Calculated properties

When gaseous SeCl(NHMe) (name: chloro(methylamido)selenium) is calculated with ωB97M-V//ωB97X-D3(BJ), the N 2p component of the MO hosting the attached electron after dissociation of the anion is 33 %, the Se 4p component of the MO hosting the attached electron after dissociation of the anion is 32 %, the Cl 3p component of the MO hosting the attached electron after dissociation of the anion is 30 % and the r.m.s. radius of the captured electron's orbital in the anion after dissociation is 2.4 Å.